Simulation summary

At the r²SCAN with HSE06 band edges level, substitutional N on the O site in moganite (SiO₂) [C2/c] (8f site at (0.21, 0.43, 0.69), most favorable growth conditions for the defect) shows a defect formation energy ΔHD,q (q = +1, EF = EV) of 1.21 eV, a defect formation energy ΔHD,q (q = 0, EF = EV) of 2.56 eV and a defect formation energy ΔHD,q (q = -1, EF = EV) of 6.29 eV. According to r²SCAN+rVV10 with HSE06 band edges, a Th monovacancy in Ba₃ThSe₅S₂ [Imm2] (remark: further charges may be stable) has a (−/2−) defect level above the top of the valence band of 1.20 eV, a (−/2−) defect level below the bottom of the conduction band of 1.28 eV, a (2−/3−) defect level above the top of the valence band of 1.65 eV, a (2−/3−) defect level below the bottom of the conduction band of 0.84 eV, a (3−/4−) defect level above the top of the valence band of 1.74 eV and a (3−/4−) defect level below the bottom of the conduction band of 0.74 eV. In experiments on SnS (Pnma), the electron affinity is 3.65 eV (single crystal, 300 K, XPS and IPES). At the HSE06 level, the (0 1 0) SnS surface [P2₁2₁2₁] (a half-occupied layer of Sn termination above Sn, from the bulk band edges) shows a CBM depth below vacuum of 3.47 eV. At the r²SCAN with HSE06 band edges level, N on O's site in MgSeO4 [Cmcm] (site 8g at 0.25 0.47 0.25) (remark: further charges may be stable) shows an unpaired electron count at charge 0 of 1 and an unpaired electron count at charge -1 of 0.00. According to HSE06, Liᵢ migration in bixbyite Y₂O₃ (1+ charge state) (remark: this method missed its lab check) has a ΔEm for three-dimensional migration of 0.87 eV. At the HSE06 level, the (1 1 0) SrMgSi₂P₄ surface [I4̄] (P termination above MgSi, from the bulk band edges) shows a VBM depth below vacuum of 5.65 eV. At the r²SCAN level, the (1 1 0) Sr₆Mg₂₃ surface [Fm3̄m] (a half-occupied layer of Mg termination above Sr₂Mg₁₁) shows a workfunction of 3.42 eV. According to r²SCAN+U, the (0 1 1̄) Mn(PO₄)F surface [P1̄] (a half-occupied layer of O termination above P, a half-occupied layer of O and 2 O) has a γ_surf of 0.78 J m⁻². At the r²SCAN level, the (1 1 1) Ba₂CuTeO₆ surface [P1̄] (Ba termination above O) shows a γ_surf of 0.78 J m⁻². At the r²SCAN level, a disordered solid solution of DyCo₀.₅Ru₀.₅Si [Pnma] shows a ΔE_mix of 5.1 meV/atom, a symmetric Margules parameter W of 0.061 eV per shared site, a net spin magnetic moment excluding 4f moments of 0.00 Bohr magnetons per atom, a calculated density of 8.77 g/cm^3 and an excess volume over the linear Vegard interpolation between end members of -0.1 %. At the r²SCAN level, the (101̄0) NiAs-type TiS surface (S termination above 2 Ti) shows a tensile surface stress τ averaged over in-plane directions of 0.2 N/m. At the r²SCAN+U level, a neutral Si vacancy in Ba3Fe3NbSi2O14 [P321] (Si-rich) shows a formation energy of 12.18 eV.